Calculated properties

Task: estimate the scalar-relativistic PBE0 result for a neutral Te atom interacting with a neutral I atom in vacuum (lowest state found, referenced to the free atoms) (remark: not checked against measurements).
Answer: interaction energy at a separation of 0.8 Å 790.3 eV, interaction energy at a separation of 0.9 Å 504.6 eV, interaction energy at a separation of 1 Å 324.6 eV, interaction energy at a separation of 1.1 Å 213.2 eV, interaction energy at a separation of 1.2 Å 143.4 eV and interaction energy at a separation of 1.3 Å 98.18 eV

Task: estimate the r²SCAN+rVV10 result for the reaction Si3H8(g) → SiH(SiH3)2* + H* (dissociative adsorption) at neighbouring atoms of two dimers in one row (bare Ge and bare Ge) on clean Si(001)-(2×1) surface (2.36 nm² simulation cell).
Answer: TS distance between the Si and Ge atoms that become bonded 2.91 Å, TS distance between the H and Ge atoms that become bonded 1.91 Å, d(Si–H) at the TS (bond cleaved) 1.66 Å and lower bound on the imaginary frequency of the transition state 127 cm-1

Task: estimate the ωB97X-D3(BJ) result for the transition state of the gas-phase ligand exchange ZrCl4 + SiH3N(CH3)2 → Zr(N(CH3)2)Cl3 + SiH3Cl (reaction path with spin multiplicity 1).
Answer: d(Zr–Cl) of the breaking bond 2.70 Å, Mayer bond order (MBO) of the Zr–Cl bond being broken 0.39, d(Si–N) of the breaking bond 2.31 Å, Mayer bond order (MBO) of the Si–N bond being broken 0.34, Zr···N separation in the nascent bond 2.08 Å and MBO of the forming Zr–N bond 0.76

Task: estimate the rev-vdW-DF2 result for phosphorus adatom layer on the NiSi(111) surface exposing both nickel and silicon (periodic surface cell of 1.16 square nanometres).
Answer: work function at an adsorbate density of 7.8 nm⁻² 5.16 eV, Δq_Bader per adsorbate (mean, negative for electron gain) at 7.8 nm⁻² -0.61 e, work function at an adsorbate density of 10.4 nm⁻² 4.96 eV, Δq_Bader per adsorbate (mean, negative for electron gain) at 10.4 nm⁻² -0.53 e, work function at an adsorbate density of 13.0 nm⁻² 4.80 eV and Δq_Bader per adsorbate (mean, negative for electron gain) at 13.0 nm⁻² -0.35 e